Task: estimate the r²SCAN with semicore states result for a Ga atom (bonded to 5 O at 1.82 to 2.10 Å) in amorphous In-Ga-Zn oxide (In:Ga:Zn = 2:1:3) (defect-free, quenched sample 1) (remark: such values missed their lab check; a learned potential made the glass).
Answer: quadrupole interaction constant C_Q of the ⁷¹Ga nucleus 19.6 MHz

Task: estimate the HSE06 on r²SCAN geometries result for an O atom (bonded to 1 In and 3 Zn; 3.97 Å from the defect) at interstitial H (charge -1; as H on metal; nearest metals In at 1.8 Å, In at 1.9 Å, Zn at 2.2 Å, Zn at 2.9 Å and Zn at 3.2 Å) in a-InGaZnO (In:Ga:Zn = 1:1:2) (remark: such values missed their lab check; a learned potential made the glass; usually not the lowest form at this charge; includes a lasting rearrangement of the glass).
Answer: ¹⁷O quadrupolar coupling constant C_Q 4.36 MHz

Task: estimate the r²SCAN result for the Ti vacancy on Si-terminated C49 TiSi2(021) (unreconstructed surface) (remark: not checked against measurements; its lowest form is Si vacancy plus Ti vacancy plus Si adatom; a lower path may exist; another, rearranged cut of this plane is lower; this ideal face wouldn't be stable in equilibrium; an unusually large prefactor, for which the harmonic approximation is untested).
Answer: effective attempt frequency ν* (Vineyard) for migration along [100] 2400 THz

Q: What does transition-state theory on HSE06-D3(BJ)//r²SCAN+rVV10 give for the reaction O-H* + MoCp2H2 → O-MoH(C5H5)2* + H2 (MoCp2H2 = bis(cyclopentadienyl)dihydridomolybdenum) on hydroxylated monoclinic ZrO2(-111), with 4.5 bridging OH per nm² (1.33 nm² cell, gas at 10 Pa) (remark: r2SCAN+rVV10 missed its lab check on sticking probabilities; includes a rearrangement of the surface; with estimated vibrations)?
A: The log10[k(250 °C)/s⁻¹] for the adsorbed precursor state reacting is -7.6.

Q: What does HSE06 on r²SCAN geometries give for P63mc ZnO containing 2.6×10²¹ cm⁻³ of In_Zn substitutional defects (6.25% of Zn sites) (periodically doped with neutral impurities, r2SCAN cell parameters from before doping, excluding SOC) (remark: this method missed its lab check)?
A: The calculated band gap change of the undoped host at the same electron concentration in a jellium background is -0.273 eV, the upward shift of the absorption onset energy (pristine host, same electron density, uniform neutralising background) is 1.819 eV, the m*_opt (undoped host + jellium, same electron concentration) is 0.531 m₀ and the unscreened plasma frequency of the undoped host with the same number of electrons in a jellium background is 2.62 eV.

Task: estimate the PBEsol + Kubo-Greenwood result for Nb randomly substituted for Si in hexagonal NbSi2 (No. 180) (5% of Si sites, equivalent to 3.2 per 100 total lattice sites, no thermal vibrations, isotropic average) (remark: not checked against measurements).
Answer: residual (zero-temperature) resistivity 127 μΩ-cm and residual electrical resistivity normalized by defect concentration 40 μΩ cm per % of sites

Task: estimate the ωB97X-D3(BJ) result for gaseous IrBr(CO)2⁻ (doublet, anion of: bromodicarbonyliridium).
Answer: zero point energy (ZPE) 0.450 eV, lowest harmonic vibrational frequency 24 cm^-1 and maximum harmonic vibrational wavenumber 2018 cm^-1

Task: estimate the HSE06 on r²SCAN geometries result for an O atom (bonded to 1 In and 3 Zn at 1.91 to 2.18 Å) in a-InGaZnO (In:Ga:Zn = 1:1:4) (defect-free quenched configuration #3) (remark: such values missed their lab check; a learned potential made the glass).
Answer: ¹⁷O quadrupolar coupling constant C_Q 2.16 MHz

Task: estimate the RPBE ΔSCF on r²SCAN+rVV10 geometries result for a Cl atom (bonded to Si; one of 2 alike) of intact adsorbed SiCl4 on clean (110)-oriented RuAl surface (surface coverage 1.00 nm⁻²) (remark: its lab check passed, but had no case like this; at best metastable, as a reacted form is lower; a charge-transfer final state, so the main line may lie higher).
Answer: Cl 2p3/2 core-level binding energy relative to EF (calibrated against one experimental peak) 200.69 eV

Task: estimate the optB88-vdW//r²SCAN+rVV10 result for the reaction Si-H* + Ge2H6 → Si-GeH2(GeH3)* + H2 on Si0.5Ge0.5(100)-(2×1), with one H on each dimer atom (1.22 nm² cell) (remark: not checked against measurements; one random arrangement of the alloy).
Answer: adsorbed-product state energy with respect to the isolated reactants -0.66 eV, overall reaction energy, separated reactants to separated products -0.59 eV and desorption energy of the gaseous by-product 0.07 eV

Q: What does r²SCAN+SOC + Boltzmann transport with a constant mean free path give for monoclinic La3Ge3Cl2 (No. 12) (r2SCAN-relaxed structure, b < c < a) (remark: the same calculation in r2SCAN missed its lab check; without dispersion, so weakly bound layers or chains may lie too far apart; the mean Hall coefficient's sign depends on the scattering that is assumed; so anisotropic that a polycrystal's value can lie far from the mean)?
A: The ordinary Hall effect (OHE) coefficient averaged over orientations at 295 K (weak field, negative for electrons) is 7.73 ×10⁻¹⁰ m³/C.

Task: estimate the r²SCAN result for interstitial H in amorphous In-Ga oxide (In:Ga = 1:5) (charge -1, with H bonded to Ga at 1.53 Å, and 2.44 Å from the nearest O) (remark: a learned potential made the glass; this method's wavenumbers just missed their lab check).
Answer: ω_max of H (harmonic) 2075 cm^-1 and QB(H) -0.37 e